Computed values

HBO2 (Pca21)
functional: r²SCAN
compression modulus: 78 GPa

monoclinic KSrNi$_2$Ti$_8$N$_{12}$ (No. 12)
functional: r²SCAN
compression modulus: 204 GPa

rhombohedral ZrTi$_2$NbMoN$_5$ (No. 160)
functional: r²SCAN
compression modulus: 296 GPa

trigonal Ti$_2$Mn$_2$CoSn (No. 164)
functional: r²SCAN
compression modulus: 107 GPa

trigonal AlPO$_4$ (No. 145)
functional: r²SCAN
compression modulus: 27 GPa
expt.: AlPO4 (α-quartz type, P3121): bulk modulus 29.3 GPa (298 K, adiabatic, Hill average from single-crystal constants, ultrasonic pulse)

monoclinic ZnGaTe$_2$I (No. 8)
functional: r²SCAN+rVV10
compression modulus: 26 GPa

cubic MgTe (No. 216)
functional: r²SCAN
compression modulus: 37 GPa

orthorhombic Sn$_2$(PO$_4$)Cl (No. 63)
functional: r²SCAN+rVV10
compression modulus: 40 GPa

tetragonal Fe$_5$Co$_3$ (No. 127)
functional: r²SCAN
compression modulus: 206 GPa

ErFe3B2 (P6/mmm)
functional: r²SCAN
compression modulus: 154 GPa

Rb3Y2(AsO4)3 (C2/c)
functional: r²SCAN
compression modulus: 57 GPa

monoclinic CaMnBeP$_2$ (No. 14)
functional: r²SCAN
compression modulus: 73 GPa

rhombohedral Hf$_2$Ta$_5$W$_6$ (No. 166)
functional: r²SCAN
compression modulus: 230 GPa

triclinic Sn4YCsS10 (P-1)
functional: r²SCAN+rVV10
compression modulus: 31 GPa

hexagonal HfNb$_2$C$_3$ (No. 186), without spin polarization
functional: r²SCAN
compression modulus: 289 GPa

CaFe2(CO3)4 (P-1)
functional: r²SCAN
compression modulus: 66 GPa

triclinic La$_4$SbO$_4$I (No. 2)
functional: r²SCAN+D4
compression modulus: 68 GPa

orthorhombic KMoO$_2$(PO$_4$) (No. 70)
functional: r²SCAN+rVV10
compression modulus: 46 GPa

orthorhombic CrMo$_2$F$_9$ (No. 63)
functional: r²SCAN+U
compression modulus: 33 GPa

triclinic Fe$_2$O$_3$ (No. 1)
functional: r²SCAN+U
compression modulus: 176 GPa
expt.: Fe2O3 (corundum type, R-3c): bulk modulus 225 GPa (Birch-Murnaghan fit, K' fixed at 4)

monoclinic FeOsO$_4$ (No. 13)
functional: r²SCAN
compression modulus: 177 GPa

monoclinic SrCa$_2$Fe$_6$As$_6$ (No. 12)
functional: r²SCAN
compression modulus: 62 GPa

alpha-Ti$_3$O$_5$
functional: r²SCAN
compression modulus: 195 GPa

tetragonal BiIn$_2$Te$_4$ (No. 87)
functional: r²SCAN+rVV10
compression modulus: 20 GPa

monoclinic Mn$_2$O$_3$ (No. 15)
functional: r²SCAN+U
compression modulus: 171 GPa
expt.: Mn2O3 (phase not stated): bulk modulus 169.1 GPa

cubic Co$_6$RhPd (No. 225)
functional: r²SCAN
compression modulus: 202 GPa

monoclinic KSb (No. 14)
functional: r²SCAN
compression modulus: 16 GPa

Hf2Nb2Fe4Ge3Si4 (I4/mmm)
functional: r²SCAN
compression modulus: 166 GPa

monoclinic VOF (No. 10)
functional: r²SCAN+U
compression modulus: 166 GPa

triclinic K$_2$Fe$_2$Si$_2$O$_7$(O$_2$) (No. 2)
functional: r²SCAN
compression modulus: 32 GPa

rhombohedral LiV$_5$O$_7$F (No. 160)
functional: r²SCAN+U
compression modulus: 152 GPa

orthorhombic TcNi$_2$B$_2$ (No. 59)
functional: r²SCAN
compression modulus: 296 GPa